transition-state theory on RPBE//r2SCAN+rVV10 predicts that the reaction SiHCl3(g) → SiHCl2* + Cl* (dissociative adsorption) at the two atoms of the upper terrace's last dimer (bare Si and bare Si) on otherwise hydrogen-terminated Si(001) 2x1 surface with rebonded SB-type steps (periodic surface cell, 4.73 nm²) (remark: r2SCAN+rVV10 missed its lab check on barriers; a bare dimer is flat rather than buckled in some state) has a log10 of the rate of crossing the barrier in s⁻¹ (from the gas at 1 Torr, per free site, 400 °C) of -2.7, a log10 of the rate of crossing the barrier in s⁻¹ (from the gas at 1 Torr, per free site, 600 °C) of -1.7, a log10 of the rate of crossing the barrier in s⁻¹ (from the gas at 1 Torr, per free site, 800 °C) of -1.1 and a log10 of the rate of crossing the barrier in s⁻¹ (from the gas at 1 Torr, per free site, 1000 °C) of -0.7.
transition-state theory on r2SCAN+rVV10 predicts that the reaction O-SiMe3* + N2O → O-SiMe2(OMe)* + N2 (oxidant's insertion; following O-H* + SiMe3(NMe2) → O-SiMe3* + HNMe2; the grafted Si is bonded to one O of the surface) on SiO2(101) surface (α-cristobalite) bearing 4.9 OH/nm² as single silanols (periodic surface cell, 1.63 nm²) (remark: not checked against measurements) has a log10 of the rate of crossing the barrier in s⁻¹ (from the gas at 1 Torr, per free site, 100 °C) of -29.7, a log10 of the rate of crossing the barrier in s⁻¹ (from the gas at 1 Torr, per free site, 200 °C) of -23.0, a log10 of the rate of crossing the barrier in s⁻¹ (from the gas at 1 Torr, per free site, 300 °C) of -18.6, a log10 of the rate of crossing the barrier in s⁻¹ (from the gas at 1 Torr, per free site, 400 °C) of -15.5, a log10 of the rate constant of crossing the barrier in s⁻¹ (from the adsorbed state, 100 °C) of -23.3 and a log10 of the rate constant of crossing the barrier in s⁻¹ (from the adsorbed state, 200 °C) of -15.9.